Computed values

The (110) surface of TaNi4Al5 (space group P4/mmm) (8.0 Å film) was studied in r2SCAN+rVV10 (remark: doubtful: it includes the strain energy of another functional's geometry), where its surface energy equals 2.15 J/m2.

Within MS-PBEl, the (100) surface of NbAu (space group Cmme) (5.4 Å film) is found to have a density of states within about 0.2 eV of the Fermi level of 0.739 states/eV per atom.

Within PBEsol, the point defect Ge_{Y}^× in Pt2YGe (space group P63/mmc, no. 194) (32-atom cell, μi = μi(pure element)) is found to have a defect formation energy of 3.09 eV.

The point defect Sn_{Ga} (site 2 of 2) in AlGa2B2As5 (space group R3m, no. 160) (1/6 substitution) was studied in OFR2, where its calculated gap between filled and empty levels equals 0.000 eV.